First-principles data

Crystal & Symmetry & Theory & Result \\
\hline
Fr2Cu3ZrF12 & R-3m & r²SCAN & Cu–F nearest-neighbor distance 1.90 Å; Zr–F nearest-neighbor distance 2.02 Å; Fr–F nearest-neighbor distance 3.19 Å \\
Li$_4$TmY$_3$Te$_8$ & R$\bar{3}$m, rhombohedral & r2SCAN+rVV10 & Li–Te nearest-neighbor distance 3.02 Å; Tm–Te nearest-neighbor distance 3.04 Å; Y–Te nearest-neighbor distance 3.07 Å \\
K$_2$NaVS$_4$ & Pmn2$_1$, orthorhombic & r2SCAN+rVV10 & V–S nearest-neighbor distance 2.14 Å; Na–S nearest-neighbor distance 2.70 Å; K–S nearest-neighbor distance 3.14 Å \\
lead-zinc melilite (Pb$_2$ZnSi$_2$O$_7$) & - & r²SCAN & Si–O nearest-neighbor distance 1.60 Å; Zn–O nearest-neighbor distance 1.96 Å; Pb–O nearest-neighbor distance 2.29 Å \\
paranatrolite (Na$_2$Al$_2$Si$_3$O$_{10}$·3H$_2$O) & - & r²SCAN & H–O nearest-neighbor distance 0.97 Å; Si–O nearest-neighbor distance 1.59 Å; Al–O nearest-neighbor distance 1.73 Å; Na–O nearest-neighbor distance 2.34 Å \\
Rb$_3$AsSe$_4$ & Pnma, orthorhombic & r2SCAN+rVV10 & As–Se nearest-neighbor distance 2.32 Å; Rb–Se nearest-neighbor distance 3.34 Å \\
Zn8As5P & F-43m & r²SCAN & Zn–P nearest-neighbor distance 2.32 Å; Zn–As nearest-neighbor distance 2.40 Å \\
YMnRuP2 & I-4m2 & r²SCAN & minimum P–P interatomic distance 2.33 Å; Mn–P nearest-neighbor distance 2.37 Å; Ru–P nearest-neighbor distance 2.37 Å; Y–P nearest-neighbor distance 3.00 Å \\